Calculated properties

PET-OMAD-S (machine-learned potential) gives Ga₃Ni₅ [Cmmm] (-2% uniaxial strain along [001]) a ΔE vs. the undeformed cell of 2.078 meV per atom and a uniaxial normal stress (compression negative) of -2.866 GPa. PET-OMat-S (machine-learned potential) predicts that ordered Ta₀.₅Nb₀.₅Co₂ [F4̄3m] (-1.6% uniaxial strain along [001]) has a ΔE vs. the undeformed cell of 2.629 meV per atom and a uniaxial normal stress (compression negative) of -4.145 GPa. GGA-PBE predicts that ordered Ba₀.₅Sr₀.₅Mg₂Bi₂ [P3̄m1] (+2.4% uniaxial strain along [1-100], other dimensions held) has a ΔE vs. the undeformed cell of 3.593 meV per atom and a uniaxial normal stress (compression negative) of 1.408 GPa. MACE-MPA-0 (machine-learned potential) gives Bi₃LaO₈ [Cm] (+1.5% biaxial strain in the (100) plane) a ΔE vs. the undeformed cell of 3.825 meV per atom and an average of the two in-plane principal stresses (tension taken as positive) of 2.518 GPa.